Simulation summary

With r²SCAN, we obtain for orthorhombic TaMo₂Cu₆Al₃ (Cmmm, No. 65) an average bond length from Mo to its 12 closest atoms of 2.736 angstrom. With r²SCAN, we obtain for monoclinic ordered Mo₀.₅W₂.₅Pt (C2/m, No. 12) an average bond length from Mo to its 12 closest atoms of 2.823 angstrom and an average bond length from W to its 12 closest atoms of 2.829 angstrom. With r²SCAN, we obtain for orthorhombic TaMoAu (Cmmm, No. 65) an average bond length from Mo to its 12 closest atoms of 2.910 angstrom.